Computed values

r2SCAN+rVV10 predicts that monoclinic Ba2GaSe4 (No. 14) has a B/G of 2.14, a v_l of 3.35 km s⁻¹, a transverse wave speed c_T of 1.80 km s⁻¹, an average sound speed v_avg of 2.01 km s⁻¹, a Debye characteristic temperature of 192 K and a minimum lattice thermal conductivity κ_min of 0.40 W/mK.
r²SCAN gives rhombohedral Sn5O(PO4)6 (No. 148) a number of 2p electrons per oxygen atom in filled states of 5.0 and a centre of gravity of the occupied O 2p states with respect to the top of the valence band of -2.57 eV.
r2SCAN+U predicts that monoclinic CuCr(PO4)2 (No. 11) has a bulk modulus K of 79 GPa.
r²SCAN gives tetragonal YCo2As2 (No. 139) a site-projected magnetic moment of Co of 0.92 Bohr magnetons.
r²SCAN gives monoclinic NaPHSe3 (No. 12) an electron effective mass for density of states calculations of 0.50 m_0, a conduction-band effective DOS at 300 K of 8.9e+18 cm⁻³, an energy of the next conduction band above the lowest one of 0.12 eV, a hole effective mass of 0.93 m_0, a m*_DOS,h of 2.0 m_0 and a N_V (300 K) of 7e+19 cm⁻³.
r²SCAN gives Li2Sc2NiPdPb2 (P-4m2) an E_above_hull of 3 meV atom⁻¹, a cohesion energy of 3.75 eV/atom, a density of 8.30 g/cc and a ΔE_f with SOC of -0.552 eV/atom.
r²SCAN predicts that orthorhombic Ti6Ir5Cu (No. 65) has a number of 3d electrons per titanium atom in filled states of 2.9, an occupied Ti 3d band center relative to the Fermi level of -2.75 eV, a number of 5d electrons per iridium atom in filled states of 8.0, an occupied Ir 5d band center relative to the Fermi level of -3.76 eV, a number of 3d electrons per copper atom in filled states of 9.7 and an occupied Cu 3d band center relative to the Fermi level of -3.50 eV.
r2SCAN+rVV10 gives monoclinic Sn6As5 (No. 12) a Sn 5s PDOS at E_F (states/eV/Sn atom) of 0.12, a Sn 5p PDOS at E_F (states/eV/Sn atom) of 0.24, an As 4s PDOS at E_F (states/eV/As atom) of 0.029 and an As 4p PDOS at E_F (states/eV/As atom) of 0.33.
r2SCAN+rVV10 gives monoclinic Sr3Zn2As4 (No. 12) a bulk modulus K of 54 GPa.
r²SCAN predicts that ScCuSi (P-62m) has an optical absorption per unit volume of a small spherical particle in water between 400 and 700 nm of 13 μm²/μm³ and an optical absorption per unit volume of a small spherical particle in water between 700 and 1350 nm of 4.4 μm²/μm³.
r²SCAN predicts that hexagonal ScTa4S8 (No. 194) has a ρ × λ (worst axis) of 91.1 ×10⁻¹⁶ Ω m².
r²SCAN gives monoclinic Cs2Tl3NpO6 (No. 12) a closest Np–O contact distance of 1.96 angstrom, a closest Tl–O contact distance of 2.44 angstrom and a closest Cs–O contact distance of 2.96 angstrom.
r²SCAN gives monoclinic Y3Pd7Ge4 (No. 12) a reflectance at 450 nm of 48 %, a reflectance at 550 nm of 49 %, a reflectance at 633 nm of 51 % and a reflectance at 650 nm of 52 %.
r²SCAN predicts that orthorhombic LaNi2Al5 (No. 71) has an optical absorption per unit volume of a small spherical particle in water between 400 and 700 nm of 14 μm²/μm³ and an optical absorption per unit volume of a small spherical particle in water between 700 and 1350 nm of 6.1 μm²/μm³.
r2SCAN+U+rVV10 shifted to the HSE06 gap gives monoclinic GeV2I6 (No. 12) a long-wavelength index of refraction of 2.39, a high-frequency dielectric constant ε_∞ of 5.72, an index of refraction at 589 nm of 2.56, a long-wavelength Δn of 0.101, an optical anisotropy Δn (589 nm) of 0.141 and a photon energy at which the direct absorption coefficient reaches 1 μm⁻¹ of 2.84 eV.
r²SCAN predicts that cubic V6MnIn (No. 200) has a formation energy per atom of 0.02 eV/atom.